DFT results

* MoOCl4 adsorbed on Si(100)-(2×1), with one OH and one H on each dimer, and every OH on the same side of the row, coverage 0.85 per nm², reacted: split into MoCl4 (on O) and O (on Si), 1 Mo-O bond opened: r2SCAN+rVV10 (remark: not checked against measurements; other products may be lower) reactive adsorption energy from the gas (negative if exothermic) -2.98 eV